Simulation summary

Compound  Space group  Case  Theory  Remark  Result
ordered Al0.75In0.25N  No. 8  +1.5% [010] uniaxial strain, lateral dimensions fixed  r2SCAN  doubtful  orientationally averaged effective hole mass (harmonic average) 1.193 mₑ
Nb2RuCo3  No. 194  -  SCAN  doubtful: it includes the strain energy of another functional's geometry  E_form -0.13 eV atom⁻¹
Ge2Si  No. 74  applied [001]–[100] shear of +2.25%  HSE06@PBE  -  calculated energy band gap 0.90 eV
ZnCl2  R-3m  at 1 GPa  PBE+D3(BJ)  -  min. optical phonon freq. at Γ (imag. as negative) 126.2 cm^-1; mean electronic dielectric constant ε_∞ 3.674
MoNbSe4  No. 187  under 4 GPa  GFN1-xTB (tight binding)  -  DOS near E_F (about ±0.2 eV) 0.778 states/eV per atom
ordered Mg0.5Zn0.5O  No. 8  ε_[100] = +1%, uniaxial  PBE  -  strain energy 0.424 meV/atom; uniaxial stress (tension positive) 1.179 GPa
W2SSe3  C2/m  -  GFN1-xTB (tight binding)  -  volume per atom 18.4 A^3/atom
NbVN2  Pmm2  -0.8% biaxial strain in the (001) plane  SevenNet-l3i5 (machine-learned potential)  -  min. optical phonon freq. at Γ (imag. as negative) -99.13 cm^-1